Cd3HgLi8Cl16(011) slab in P2/m, #10 | r2SCAN+rVV10 | electron affinity at the semilocal level: 3.71 eV | IE (semilocal DFT): 7.00 eV